DFT results

CoNbO4 (100) surface in C2/m, #12, 17.3 Å film / PBEsol+U (remark: doubtful: the cells may differ in a second way, such as a distortion that only some of them made, so their differences needn't come from the stated change) / ionization energy: 8.9 eV
wurtzite HgTe (10-10) surface, 8.0 Å film / HSE06 / ionization energy: 5.3 eV [experiment: HgTe (F-43m): ionisation energy 5.5 eV (photoelectric threshold)]
Bi2Te2Se in R-3m, #166, freestanding sheet, 2 layers / PBE+D3 / ionization energy: 5.1 eV
CaHBr in P4/nmm, #129, freestanding sheet, 3 layers / PBEsol+D3(BJ) / ionization energy: 6.9 eV
w-AlN (10-10) surface, 10.8 Å film / HSE06@PBE / ionization energy: 6.5 eV [experiment: AlN (P63mc): ionisation energy 9.5 eV (air-exposed epitaxial film, unchanged after sputter and anneal, synchrotron ARUPS)]
MnBi2Te4 in R-3m, sheet, 2 layers / LAK / ionization energy: 4.6 eV
GaPO4 (100) surface in I-4, #82, 4.9 Å film / SCAN / ionization energy: 8.6 eV
In4S3Te3 in Cm, #8, freestanding sheet, 2 layers / LDA (remark: doubtful) / ionization energy: 5.5 eV
Sn3S2Se4 in Cm, #8, freestanding sheet, 2 layers / LDA (remark: doubtful) / ionization energy: 6.0 eV
monoclinic HfO2 (010) surface in P2_1/c, #14, 10.4 Å film / PBEsol / ionization energy: 3.6 eV
SnPtS2Se2 in Pm, sheet, 1 layer / LDA (remark: doubtful) / ionization energy: 6.0 eV
ScSbSe2Te in R3m, sheet, 1 layer / HSE06 (remark: doubtful) / ionization energy: 6.0 eV
BaSeS in Cc, (010) surface, 9.9 Å film / PBE0@PBE / ionization energy: 5.4 eV
Bi3SbTe6 in Cm, #8, freestanding sheet, 1 layer / PBE+D3(BJ) / ionization energy: 5.2 eV
B20 FeSi (001) surface, 4.4 Å film / PBE (remark: doubtful) / ionization energy: 4.7 eV
MgZnCl4 in C2/m, #12, freestanding sheet, 2 layers / PBE+D3(BJ) / ionization energy: 7.9 eV